Simulation summary

When a cobalt dopant on a rhodium site in RhNbSi [Pnma, orthorhombic] (site fraction 1/8) is calculated with r2SCAN, the density of states within about 0.4 eV of the Fermi energy is 0.389 states/eV per atom. When K<sub>2</sub>H<sub>2</sub>VOF<sub>5</sub> [C2/c, monoclinic] is calculated with WC, the maximum local spin moment is 1.805 μB.